Simulation summary

Within optB88-vdW//rev-vdW-DF2, on Mo(111), the step Mo((CH3)3CN)(a) → Mo(a) + (CH3)3CN(a) (remark: the same calculation in rev-vdW-DF2 missed its lab check) is found to have an Ea from the adsorbed reactant of 0.82 eV.

A Cl atom (bonded to Ti of the surface) of the adsorbed product of the step MoO2Cl2 → MoO2Cl* + Cl* on clean (100)-oriented TiN surface (0.86 nm⁻² coverage) was studied in r2SCAN+rVV10 (remark: the product may have lower forms), where its adsorbate–surface Cl–Ti bond length equals 2.32 Å and its height z (z = 0 at the top heavy atom of the adsorbate-free surface) equals 2.4 Å.

Vacancy-mediated migration of Cu in zirconium diboride in P6/mmm (Zr-substitutional, in a pair with V_Zr, rich limits at Δμi = 0 or zero vacancy formation energy, whichever is reached first, without other compounds) was studied in r²SCAN (remark: this method missed its lab check; may not be converged with the cell's size; an upper bound; diffusion in real samples may be far faster), where its Ea for diffusion, equilibrium cv, Zr-rich equals 9.48 eV and its Ea for diffusion, equilibrium cv, B-rich equals 6.28 eV.

An O atom (bonded to 2 In and 1 Ga; 2.64 Å from the defect) at an O vacancy holding two H (charge 0; as two H on metals; the missing O was bonded to 2 In and 1 Zn; nearest metals In at 2.1 Å, In at 2.1 Å, Zn at 2.2 Å, In at 3.2 Å and Zn at 3.2 Å) in amorphous In-Ga-Zn oxide (In:Ga:Zn = 5:1:3) was studied in HSE06 on r2SCAN geometries (remark: such values missed their lab check; a learned potential made the glass), where its C_Q (e²qQ/h) of ¹⁷O equals 5.53 MHz.

polar orthorhombic (Pca21) Hf0.5Zr0.5O2 with Sr on 3.12% of the cation sites and compensating vacancies on 1.56% of the O sites (zero external stress, single Zr16Hf15SrO63 SQS cell, concerted ferroelectric switching by O migration across the cation layers via Pbcm) was studied in HSE06 on r2SCAN+rVV10 geometries, where its calculated energy band gap (at the transition state) equals 4.97 eV.

Within HSE, a V_O defect in a TiN(111)–orthorhombic Hf0.5Zr0.5O2–TiN(111) capacitor with 5.6×10¹⁴ cm⁻² of excess oxygen (in Hf0.5Zr0.5O2 (orthorhombic), d = 4.0 Å from the outer electrode plane at interface 2, bonded neighbors 2 Hf + 2 Zr, 6.3x10^13 cm^-2) (remark: one site in one model; includes a false magnetism of the electrode; far spins add noise; not checked against measurements) is found to have a defect formation energy at the electrode Fermi level, referenced to O2 molecules of 6.17 eV, an O scavenging energy, site to electrode interstitial (negative if favorable) of 7.25 eV, an O scavenging energy, site to pre-existing electrode N vacancy (negative if favorable) of 1.72 eV and a segregation energy of this site's O to the nearer interface (negative = segregation favored) of 2.32 eV.

the reactant complex of the gas-phase oxidative addition Rh(acac) + SiH2Cl2 → Rh(SiH2Cl)(acac)Cl (triplet; acac: acetylacetonate) was studied in ωB97M-V//ωB97X-D3(BJ) (remark: not checked against measurements; a ground state's spin is unsure), where its ΔH_298 with respect to the isolated reactants equals -112.7 kJ/mol.

Within B3LYP-D4/C-PCM with 12 explicit outer waters, aqueous HNO2 (singlet, protonated at O; ligand, in any protonation state: nitrite) is found to have an average number of solute–outer water hydrogen bonds with the solute as donor of 1 and an average number of HBs accepted from the outer solvating waters of 1.3.